Within r²SCAN+D3(BJ), a sheet of Ga2TeSe (two layers, parallel, Te over Ga) is found to have a unit-cell parameter a of 3.918 angstrom, an average nearest-neighbor distance of 2.496 angstrom, a separation of the outermost nuclei along the surface normal of 13.11 angstrom and a distance between the centres of the two layers of 8.268 angstrom.

Within DFT (LDA), Sn2S2TeSe (P3m1, No. 156) (1 + 1 superlattice) is found to have a near-Fermi-level density of states (DOS, window half-width ≈ 0.4 eV) of 0.283 states/eV per atom.

Within vdW-DF, a sheet of MoSe2 is found to have a calculated minimum direct energy gap of 1.558 eV.

Within PBE+D3(BJ), a nanosheet of HfSe2 (two layers, turned 180°, Se over Se) is found to have an adhesion energy between the two layers of 0.278 J/m^2.

Within DFT-r2SCAN, Ta2Nb2C2TeS (Pmm2, No. 25) (1 + 1 superlattice) is found to have a near-Fermi-level density of states (DOS, window half-width ≈ 0.4 eV) of 0.343 states/eV per atom.

Within DFT-PBE, Au2Pd2In3Sn (Pmm2, No. 25) is found to have a density of 10.81 g cm⁻³, an average nearest-neighbor distance of 2.813 angstrom, a unit-cell parameter a of 3.494 angstrom, a lattice constant b of 4.364 angstrom, a c-axis lattice parameter of 10.78 angstrom and an average distance from Pd to its 9 nearest neighbors of 2.863 angstrom.

Within DFT-PBEsol, CoNiGeSi (Pmn21) (2 + 2 superlattice) (remark: doubtful: it includes the strain energy of another functional's geometry) is found to have a formation enthalpy of -0.46 eV per atom.

Within DFT-PBE, ZnMnSe2 (P3m1, No. 156) is found to have a net spin moment of 1.25 Bohr magnetons per atom.